Simulation summary

Calculations on ZnAl<sub>4</sub>As<sub>4</sub>S [R3m, #160] (+2.4% (0001) biaxial strain, out-of-plane dimension fixed) with DFT (PBEsol) (remark: without LO-TO splitting) yield a top optical phonon of 427 cm⁻¹.

Calculations on TaIn<sub>2</sub>F<sub>8</sub> [C2/m, #12] with r²SCAN+rVV10 (remark: without LO-TO splitting) yield a top optical phonon of 716 cm⁻¹.

Calculations on MgLaY [Cmcm, #63] with PET-MAD-S 1.6 (machine-learned potential) (remark: without LO-TO splitting) yield a top optical phonon of 205 cm⁻¹.

Measurements on unstrained VO2 (low-temperature phase, P21/c) find a highest zone-centre phonon of 710 cm⁻¹ (infrared-active, E perpendicular to a_m, infrared spectroscopy). Calculations on paramontroseite vanadium dioxide ((001) biaxial strain, ε = -1%) with DFT (r2SCAN) (remark: without LO-TO splitting) yield a top optical phonon of 620 cm⁻¹.

Calculations on CdZn<sub>2</sub>Se<sub>2</sub>Te [P3m1, #156] with PET-OMat-S+D3(BJ) (machine-learned potential) (remark: without LO-TO splitting) yield a top optical phonon of 216 cm⁻¹.

With HSE12, we obtain for magnesium thioaluminate [P-42m, #111] (remark: without LO-TO splitting) a top optical phonon of 500 cm⁻¹.

With DFT (PBEsol), we obtain for Ga<sub>3</sub>AlP<sub>2</sub>Sb<sub>2</sub> [R3m, #160] (uniaxial ε_[11-20] = +2.4%, ε<sub>⊥</sub> = 0) (remark: without LO-TO splitting) a top optical phonon of 419 cm⁻¹.

Calculations on Ga<sub>5</sub>Al<sub>2</sub>SbAs<sub>6</sub> [R3m, #160] (uniaxial [11-20] strain of +2%) with MACE-MPA-0 (machine-learned potential) (remark: without LO-TO splitting) yield a top optical phonon of 330 cm⁻¹.

Calculations on Y<sub>3</sub>OsZn<sub>2</sub> [P4/mmm, #123] with hybrid DFT (HSE06) (remark: without LO-TO splitting) yield a top optical phonon of 211 cm⁻¹.

With DFT (PBEsol), we obtain for ZrRu4Si3 [P4/mmm] (remark: without LO-TO splitting) a top optical phonon of 422 cm⁻¹.

Calculations on BaSrAu<sub>4</sub>Ag<sub>2</sub>Zn<sub>4</sub> [C2/m, #12] (pressure: 6 GPa) with PET-OMAD-S (machine-learned potential) (remark: without LO-TO splitting) yield a top optical phonon of 210 cm⁻¹.

With hybrid DFT (HSE06), we obtain for Lu<sub>3</sub>GeSe<sub>2</sub> [Immm, #71] (lattice fixed to that of Sc<sub>3</sub>GeSe<sub>2</sub>) (remark: without LO-TO splitting) a top optical phonon of 240 cm⁻¹.

Calculations on Rh<sub>2</sub>CuAl<sub>3</sub> [P4/mmm, #123] with DFT (PBEsol) (remark: without LO-TO splitting) yield a top optical phonon of 377 cm⁻¹.

Calculations on In<sub>3</sub>Al<sub>2</sub>P<sub>2</sub>Sb<sub>3</sub> [R3m, #160] with N12 (remark: without LO-TO splitting) yield a top optical phonon of 421 cm⁻¹.

Calculations on Li2ZnSnSe2Te2 [C2] with DFT (PBEsol) (remark: without LO-TO splitting) yield a top optical phonon of 367 cm⁻¹.

Calculations on LaYRhNi [Amm2] with DFT (PBEsol) (remark: without LO-TO splitting) yield a top optical phonon of 159 cm⁻¹.

Calculations on strontium zinc oxide [R-3m, #166] with DFT (PBEsol) (remark: without LO-TO splitting) yield a top optical phonon of 468 cm⁻¹.

Calculations on Mo<sub>2</sub>Cr<sub>3</sub>Fe [R-3m, #166] (uniaxial [11-20] strain of -3%) with DFT (r2SCAN) (remark: without LO-TO splitting) yield a top optical phonon of 393 cm⁻¹.

With PET-OMat-S (machine-learned potential), we obtain for LuZr<sub>3</sub> [P4/mmm, #123] (remark: without LO-TO splitting) a top optical phonon of 160 cm⁻¹.

Calculations on Ag<sub>3</sub>SO<sub>4</sub>F [P-43m, #215] (uniaxial [110] strain of -3%) with hybrid DFT (HSE06) (remark: without LO-TO splitting) yield a top optical phonon of 1095 cm⁻¹.

Calculations on Cd<sub>2</sub>Zn<sub>3</sub>S<sub>3</sub>Se<sub>2</sub> [R3m, #160] with PET-OMat-S (machine-learned potential) (remark: without LO-TO splitting) yield a top optical phonon of 318 cm⁻¹.

With DFT (r2SCAN), we obtain for Hf<sub>3</sub>ZrGe<sub>4</sub>Sb<sub>4</sub> [I4mm, #107] (remark: without LO-TO splitting) a top optical phonon of 215 cm⁻¹.

With DFT (PBEsol), we obtain for Sc<sub>2</sub>InYN<sub>4</sub> [R3m, #160] (remark: without LO-TO splitting) a top optical phonon of 606 cm⁻¹.

Calculations on LuAl<sub>2</sub>Si<sub>2</sub> [P-3m1, #164] ((0001) biaxial strain, ε = -1.6%) with DFT (PBEsol) (remark: without LO-TO splitting) yield a top optical phonon of 401 cm⁻¹.